Calculated properties

## MgTe (space group F-43m), (110) surface, 6.9 Å film
r²SCAN results
E$_{surf}$: 0.41 J m-2

## InAlNSb(11$\bar{2}$0) surface (space group P3m1, #156), 9.7 Å film
GGA-PBEsol results
E$_{surf}$: 0.21 J m-2

## tetratin triphosphide (Sn$_4$P$_3$) (space group R$\bar{3}$m, #166), (10$\bar{1}$1) face, 3.5 Å film
PET-OMat-S (machine-learned potential) results
E$_{surf}$: 0.41 J m-2

## TiNiSi4 (space group P4/mmm), (101) surface, 12.6 Å film
MACE-MPA-0 (machine-learned potential) results
E$_{surf}$: 1.27 J m-2

## WIrO$_4$(100) surface (space group Cmmm, #65), 9.9 Å film
MACE-MPA-0 (machine-learned potential) results
E$_{surf}$: 1.13 J m-2

## cotunnite (PbCl2) (space group Pnma), (010) surface, 6.7 Å film
PET-OMAD-S (machine-learned potential) results
E$_{surf}$: 0.16 J m-2

## cesium hexabromoselenate(IV) (Cs$_2$SeBr$_6$) (space group Fm$\bar{3}$m, #225), (111) face, 12.3 Å film
LDA results
remark: doubtful: it includes the strain energy of another functional's geometry
E$_{surf}$: 0.12 J m-2

## YNbPd(110) surface (space group I4mm, #107), 4.6 Å film
GGA-PBE results
remark: doubtful: it includes the strain energy of another functional's geometry
E$_{surf}$: 1.29 J m-2

## GaAl$_2$P$_2$N(100) surface (space group Imm2, #44), 9.0 Å film
PET-OMAD-S (machine-learned potential) results
E$_{surf}$: 0.96 J m-2

## HfPdSi (space group Pnma), (001) surface, 15.0 Å film
PET-MAD-S 1.6 (machine-learned potential) results
E$_{surf}$: 2.54 J m-2

## Fe2O3 (space group R-3c), (0001) surface, 4.4 Å film
PET-OMat-S (machine-learned potential) results
E$_{surf}$: 1.19 J m-2
experiment: Fe2O3 (haematite, R-3c): mean surface energy = 1.357 J/m² (surface free energy in vacuo)

## InTiAs$_2$(11$\bar{2}$0) surface (space group P3m1, #156), 8.4 Å film
PET-OMat-S (machine-learned potential) results
E$_{surf}$: 0.17 J m-2

## TaNbTe8 (space group P422), (100) surface, 6.5 Å film
CHGNet 0.3.0 (machine-learned potential) results
E$_{surf}$: 0.01 J m-2

## InLiO(110) surface (space group P4/mmm, #123), 4.1 Å film
GGA-PBE results
E$_{surf}$: 0.51 J m-2

## Ni3Fe (space group I4/mmm), (100) surface, 3.5 Å film
SevenNet-0 (machine-learned potential) results
E$_{surf}$: 2.02 J m-2

## CoNiSi$_4$(11$\bar{2}$0) surface (space group R$\bar{3}$m, #166), 7.5 Å film
GGA-PBEsol results
E$_{surf}$: 1.76 J m-2

## AuAg (space group R-3m), (11-20) surface, 5.7 Å film
vdW-DF results
E$_{surf}$: 0.97 J m-2

## CsI (space group Fm-3m), (001) surface, 15.3 Å film
GGA-PBEsol results
E$_{surf}$: 0.08 J m-2

## CaCN2 (space group R-3m), (11-20) surface, 3.7 Å film
GGA-PBE results
E$_{surf}$: 0.49 J m-2

## BeTiB(11$\bar{2}$0) surface (space group P$\bar{6}$m2, #187), 6.6 Å film
GGA-PBEsol results
remark: doubtful: it includes the strain energy of another functional's geometry
E$_{surf}$: 3.49 J m-2

## CsRbH2 (space group R-3m), (11-20) surface, 4.4 Å film
PBE+D3(BJ) results
E$_{surf}$: 0.28 J m-2

## InAlN$_2$(11$\bar{2}$0) surface (space group R$\bar{3}$m, #166), 9.2 Å film
r2SCAN+D4 results
E$_{surf}$: 2.25 J m-2

## In$_4$NP$_3$(11$\bar{2}$0) surface (space group R3m, #160), 10.2 Å film
r²SCAN results
remark: doubtful: it includes the strain energy of another functional's geometry
E$_{surf}$: 0.55 J m-2

## Ge$_2$N$_2$O(010) surface (space group Cmc2$_1$, #36), 11.7 Å film
MACE-MPA-0 (machine-learned potential) results
E$_{surf}$: 1.44 J m-2